Calculated properties

[HSE06] KZrS2F (space group P2_1/m, no. 11): calculated least direct gap = 2.59 eV, calculated band gap with spin-orbit coupling = 2.57 eV
[optB86b-vdW] hexagonal K3Bi (space group P6_3/mmc, no. 194): formation energy = -0.43 eV per atom; vs observed: formation enthalpy -54.1 kcal/mol (Na3Bi type, 298 K)